DFT results

Q: What does DFT (r2SCAN) give for ilmenite CdSnO3 (R-3)?
A: The cadmium electric field gradient (V$_{zz}$) is 4.49 ×10²¹ V/m², the EFG asymmetry parameter η at the Cd site is 0.00, the tin electric field gradient (V$_{zz}$) is 3.82 ×10²¹ V/m², the EFG asymmetry parameter η at the Sn site is 0.00, the oxygen electric field gradient (V$_{zz}$) is -5.77 ×10²¹ V/m² and the EFG asymmetry parameter η at the O site is 0.50.

Task: estimate the r2SCAN+U result for Cu$_{3}$SrO$_{4}$ (Pm$\bar{3}$n).
Answer: strontium electric field gradient (V$_{zz}$) 0.159 ×10²¹ V/m², EFG asymmetry parameter η at the Sr site 0.38, absolute value of eQV_zz/h at the strontium nucleus 1.17 MHz, Sr NQR frequency ν$_{NQR}$ (highest line) 0.193 MHz, copper electric field gradient (V$_{zz}$) -4.56 ×10²¹ V/m² and EFG asymmetry parameter η at the Cu site 0.07

Q: What does DFT (r2SCAN) give for Co$_{2}$ScBC (Cmcm)?
A: The scandium electric field gradient (V$_{zz}$) is 2.11 ×10²¹ V/m², the EFG asymmetry parameter η at the Sc site is 0.20, the absolute value of eQV_zz/h at the scandium nucleus is 11.2 MHz, the Sc NQR frequency ν$_{NQR}$ (highest line) is 2.39 MHz, the cobalt electric field gradient (V$_{zz}$) is 5.30 ×10²¹ V/m² and the EFG asymmetry parameter η at the Co site is 0.71.

Task: estimate the DFT (r2SCAN) result for Sr2PdZn6 (P-3m1).
Answer: strontium electric field gradient (V$_{zz}$) 0.76 ×10²¹ V/m², EFG asymmetry parameter η at the Sr site 0.00, absolute value of eQV_zz/h at the strontium nucleus 5.64 MHz, Sr NQR frequency ν$_{NQR}$ (highest line) 0.940 MHz, zinc electric field gradient (V$_{zz}$) -2.73 ×10²¹ V/m² and EFG asymmetry parameter η at the Zn site 0.69

Task: estimate the DFT (r2SCAN) result for TaKF$_{6}$ (Fm$\bar{3}$m).
Answer: potassium electric field gradient (V$_{zz}$) 0.00 ×10²¹ V/m², tantalum electric field gradient (V$_{zz}$) 0.00 ×10²¹ V/m², fluorine electric field gradient (V$_{zz}$) 4.32 ×10²¹ V/m² and EFG asymmetry parameter η at the F site 0.00

Task: estimate the DFT (r2SCAN) result for SnCo (P6$_{3}$/mmc).
Answer: cobalt electric field gradient (V$_{zz}$) 1.04 ×10²¹ V/m², EFG asymmetry parameter η at the Co site 0.15, absolute value of eQV_zz/h at the cobalt nucleus 10.6 MHz, Co NQR frequency ν$_{NQR}$ (highest line) 2.26 MHz, tin electric field gradient (V$_{zz}$) 15.6 ×10²¹ V/m² and EFG asymmetry parameter η at the Sn site 0.07

Task: estimate the DFT (r2SCAN) result for Y3MgZn (Cmcm).
Answer: magnesium electric field gradient (V$_{zz}$) -0.24 ×10²¹ V/m², absolute value of eQV_zz/h at the magnesium nucleus 1.17 MHz and Mg NQR frequency ν$_{NQR}$ (highest line) 0.345 MHz

Q: What does DFT (r2SCAN) give for GaSc$_{4}$AsSe$_{2}$ (P2/m)?
A: The gallium electric field gradient (V$_{zz}$) is 6.47 ×10²¹ V/m², the EFG asymmetry parameter η at the Ga site is 0.24, the absolute value of eQV_zz/h at the gallium nucleus is 26.8 MHz, the Ga NQR frequency ν$_{NQR}$ (highest line) is 13.5 MHz, the arsenic electric field gradient (V$_{zz}$) is -1.11 ×10²¹ V/m² and the EFG asymmetry parameter η at the As site is 0.10.